DFT results

When a neutral selenium vacancy in trigonal ordered MoSe₀.₅Te₁.₅ [P3m1, #156] (24-atom host supercell) is calculated with rev-vdW-DF2, the total spin magnetic moment of the cell is 0.022 Bohr magnetons and the highest spin moment of any atom is 0.006 Bohr magnetons.

We ran PBE on tin substituting for arsenic in tetragonal Na₂KAsO₄ [I4̄2m, #121] (1 in every 4 substituted) and found that its total spin magnetic moment of the cell is 1 Bohr magnetons and its highest spin moment of any atom is 0.164 Bohr magnetons.

When aluminum substituting for hafnium in tetragonal ordered Zr₀.₅Hf₀.₅O₂ [I4̄m2, #119] (1 in every 5 substituted) is calculated with vdW-DF-cx, the total spin magnetic moment of the cell is 1 Bohr magnetons and the highest spin moment of any atom is 0.202 Bohr magnetons.

We ran PBE on cadmium substituting for aluminum in tetragonal barium aluminum tantalate [P4/mmm, #123] (1 in every 4 substituted) (remark: doubtful) and found that its total spin magnetic moment of the cell is 1 Bohr magnetons and its highest spin moment of any atom is 0.167 Bohr magnetons.

When a neutral cadmium vacancy (site 7 of 8) in triclinic ordered CdSe₀.₈₇₅Te₀.₁₂₅ [P1, #1] (32-atom host supercell) is calculated with PBE (remark: doubtful), the total spin magnetic moment of the cell is 0.350 Bohr magnetons and the highest spin moment of any atom is 0.049 Bohr magnetons.

When lead substituting for bismuth in rhombohedral AlBiO₃ (1 in every 8 substituted) is calculated with LDA, the total spin magnetic moment of the cell is 0.929 Bohr magnetons and the highest spin moment of any atom is 0.242 Bohr magnetons.

When Ca substituting for Y in YAlO3 [R32] (1 in 8) is calculated with r2SCAN, the total spin magnetic moment of the cell is 0.999 Bohr magnetons and the highest spin moment of any atom is 0.062 Bohr magnetons.

When phosphorus substituting for oxygen (site 2 of 6) in beta-bismuth tetratitanate (9.09% P doping) is calculated with PBEsol (remark: doubtful), the total spin magnetic moment of the cell is 0.333 Bohr magnetons and the highest spin moment of any atom is 0.087 Bohr magnetons.

When a neutral mercury interstitial in trigonal ordered Hg₀.₅Zn₀.₅Se₀.₅Te₀.₅ [P3m1, #156] (36-atom host supercell) is calculated with HSEsol (remark: doubtful), the total spin magnetic moment of the cell is 0.000 Bohr magnetons.

We ran vdW-DF on a neutral cadmium vacancy (site 1 of 6) in monoclinic Cd₃SSe₂ [Cm, #8] (36-atom host supercell) (remark: doubtful: the moment doesn't fit the electron count, so bands are partly filled on this k-mesh) and found that its total spin magnetic moment of the cell is 0.974 Bohr magnetons and its highest spin moment of any atom is 0.196 Bohr magnetons.

We ran LDA on lead substituting for indium in chalcopyrite AISe [I4̄2d, #122] (1 in every 8 substituted) (remark: doubtful) and found that its total spin magnetic moment of the cell is 0.483 Bohr magnetons and its highest spin moment of any atom is 0.087 Bohr magnetons.

When a neutral gallium vacancy in trigonal ordered CuAl₀.₅Ga₀.₅S₂ [P3̄m1, #164] (32-atom host supercell) is calculated with PBE+D3(BJ) (remark: doubtful: the moment doesn't fit the electron count, so bands are partly filled on this k-mesh), the total spin magnetic moment of the cell is 0.549 Bohr magnetons and the highest spin moment of any atom is 0.060 Bohr magnetons.

When silicon substituting for aluminum (site 6 of 7) in rhombohedral Al₇As₄Sb₃ [R3m, #160] (1 in every 21 substituted) is calculated with PBE (remark: doubtful), the total spin magnetic moment of the cell is 0.369 Bohr magnetons and the highest spin moment of any atom is 0.082 Bohr magnetons.

When a neutral Tl interstitial in rock-salt TlBr [Fm-3m] (32-atom cell) is calculated with r2SCAN (remark: doubtful), the total spin magnetic moment of the cell is 0.248 Bohr magnetons and the highest spin moment of any atom is 0.025 Bohr magnetons.

When chlorine substituting for selenium (site 4 of 4) in trigonal ordered Hf₀.₅Zr₀.₅Se₂ [P3̄m1, #164] (1 in every 24 substituted) is calculated with LDA (remark: doubtful), the total spin magnetic moment of the cell is 0.357 Bohr magnetons and the highest spin moment of any atom is 0.043 Bohr magnetons.

We ran PBEsol on a neutral In vacancy in InAlP2 [P-4m2] (32-atom cell) (remark: doubtful: the moment doesn't fit the electron count, so bands are partly filled on this k-mesh) and found that its total spin magnetic moment of the cell is 0.741 Bohr magnetons and its highest spin moment of any atom is 0.054 Bohr magnetons.

We ran PBEsol on a neutral indium-on-arsenic antisite in tetragonal ordered InP₀.₅As₀.₅ [P4̄m2, #115] (32-atom host supercell) (remark: doubtful: the moment doesn't fit the electron count, so bands are partly filled on this k-mesh) and found that its total spin magnetic moment of the cell is 0.981 Bohr magnetons and its highest spin moment of any atom is 0.240 Bohr magnetons.

We ran PBEsol on a neutral aluminum vacancy in tetragonal aluminium antimonide [I4̄m2, #119] (biaxially strained by +1.6% in the (001) plane, cell of 54 atoms) (remark: doubtful: the moment doesn't fit the electron count, so bands are partly filled on this k-mesh) and found that its total spin magnetic moment of the cell is 0.741 Bohr magnetons and its highest spin moment of any atom is 0.045 Bohr magnetons.

When I substituting for Te (next to 3 Mo) in WMoSe3Te [P3m1] (1 in 6) is calculated with PBE+D3(BJ) (remark: doubtful), the total spin magnetic moment of the cell is 0.250 Bohr magnetons and the highest spin moment of any atom is 0.058 Bohr magnetons.

When a neutral antimony vacancy in rhombohedral TaLi₂SbO₆ [R3, #146] (40-atom host supercell) is calculated with AM05, the total spin magnetic moment of the cell is 5 Bohr magnetons and the highest spin moment of any atom is 0.879 Bohr magnetons.

When a neutral Cd vacancy (site 3 of 5) in Cd5HgS6 [Pm] (24-atom cell) is calculated with PBEsol (remark: doubtful), the total spin magnetic moment of the cell is 0.140 Bohr magnetons and the highest spin moment of any atom is 0.034 Bohr magnetons.

We ran PBEsol on a neutral Si vacancy in 2H-SiC [P63mc] (36-atom cell) (remark: doubtful) and found that its total spin magnetic moment of the cell is 0.222 Bohr magnetons and its highest spin moment of any atom is 0.141 Bohr magnetons.

When lead substituting for sodium in sulphohalite (Na₆S₂O₈FCl) (1 in every 12 substituted) is calculated with PBEsol (remark: doubtful), the total spin magnetic moment of the cell is 1 Bohr magnetons and the highest spin moment of any atom is 0.139 Bohr magnetons.

We ran PBE on a neutral nitrogen vacancy (site 1 of 2) in rhombohedral Nb₂Li₁₆N₈O [R3̄, #148] (27-atom host supercell) (remark: doubtful) and found that its total spin magnetic moment of the cell is 0.379 Bohr magnetons and its highest spin moment of any atom is 0.061 Bohr magnetons.

When a neutral aluminum vacancy (next to 1 As and 3 Sb) in rhombohedral ordered Ga₀.₅Al₀.₅As₀.₇₅Sb₀.₂₅ [R3m, #160] (32-atom host supercell) is calculated with PW91 (remark: doubtful), the total spin magnetic moment of the cell is 0.001 Bohr magnetons and the highest spin moment of any atom is 0.000 Bohr magnetons.

We ran PBE on carbon substituting for nitrogen (site 2 of 4) in triclinic Ge₂TiSiN₄O₂ [P1, #1] (25% C doping) and found that its total spin magnetic moment of the cell is 1 Bohr magnetons and its highest spin moment of any atom is 0.232 Bohr magnetons.

We ran LAK on the neutral hydrogen interstitial in rhombohedral Y₂TeO₆ [R3̄, #148] (36-atom host supercell) and found that its total spin magnetic moment of the cell is 1 Bohr magnetons and its highest spin moment of any atom is 0.234 Bohr magnetons.

When a neutral Al vacancy (next to 2 As and 2 Sb) in Al5PSbAs3 [P1] (30-atom cell) is calculated with HSE06 (remark: doubtful), the total spin magnetic moment of the cell is 1 Bohr magnetons.

We ran PBE+D3(BJ) on a neutral indium vacancy in tetragonal ordered In₀.₅Ga₀.₅N [P4̄m2, #115] (32-atom host supercell) and found that its total spin magnetic moment of the cell is 3 Bohr magnetons and its highest spin moment of any atom is 0.684 Bohr magnetons.

When Cu substituting for Zn (site 1 of 2) in MgCdZn2O4 [Pm] (25% Cu) is calculated with PBE, the total spin magnetic moment of the cell is 1 Bohr magnetons and the highest spin moment of any atom is 0.571 Bohr magnetons.

We ran r²SCAN+D4 on a neutral bismuth vacancy in rhombohedral dibismuth tritelluride [R3̄m, #166] (35-atom host supercell) (remark: doubtful: the moment doesn't fit the electron count, so bands are partly filled on this k-mesh) and found that its total spin magnetic moment of the cell is 1.637 Bohr magnetons and its highest spin moment of any atom is 0.198 Bohr magnetons.

When boron substituting for silicon in α-cristobalite silicon(IV) oxide (25% B doping) is calculated with PBE, the total spin magnetic moment of the cell is 1 Bohr magnetons and the highest spin moment of any atom is 0.143 Bohr magnetons.